Simulation summary

* C2H2N2S2 in Pbca, at 1.5 GPa: evGW0@r²SCAN computed minimum direct band gap 5.127 eV